Cd4S2SeTe (space group I-42m, #121)
functional: r²SCAN and r²SCAN+rVV10
remark: signs depend on the cell's orientation
r41 Pockels coefficient: -3.49 pm/V
r63 Pockels coefficient: -3.42 pm/V

GeO6SbSc (space group P4_2nm, #102)
functional: r2SCAN
remark: signs depend on the cell's orientation
r33 Pockels coefficient: 0.20 pm/V
r13 Pockels coefficient: -0.18 pm/V
r51 Pockels coefficient: -0.06 pm/V

Bi6O16S2Zn (space group C2, #5)
functional: r2SCAN
remark: signs depend on the cell's orientation
r32 Pockels coefficient: 2.09 pm/V
r43 Pockels coefficient: 1.66 pm/V
r22 Pockels coefficient: 1.40 pm/V
r61 Pockels coefficient: 0.59 pm/V
r52 Pockels coefficient: -0.27 pm/V
r63 Pockels coefficient: 0.19 pm/V

Ca4SbPO (space group I4mm)
functional: r2SCAN
remark: signs depend on the cell's orientation
r13 Pockels coefficient: 1.50 pm/V
r33 Pockels coefficient: -0.44 pm/V
r51 Pockels coefficient: 0.15 pm/V